According to r2SCAN, ScAg3 (I4/mmm, #139) has a calculated density of 8.46 g/cm^3, an E_hull (compound itself excluded from the hull) of 40 meV per atom, a cohesive energy Ec of 3.35 eV atom⁻¹ and a total DOS at the Fermi energy of 0.41 per eV per atom. At the r2SCAN level, AgPb2Nb3O10 (Imm2, #44) shows a calculated density of 7.11 g/cm^3, an E_hull (compound itself excluded from the hull) of 10 meV per atom and a cohesive energy Ec of 5.81 eV atom⁻¹. At the r2SCAN level, Fe2MnGe (Cmcm, #63) shows a calculated density of 7.82 g/cm^3, an E_hull (compound itself excluded from the hull) of 59 meV per atom, a cohesive energy Ec of 4.17 eV atom⁻¹ and a total DOS at the Fermi energy of 0.70 per eV per atom. At the r2SCAN+U level, BaNiP2O7 (P21/c, #14) shows a calculated density of 4.16 g/cm^3 and an E_hull (compound itself excluded from the hull) of 11 meV per atom.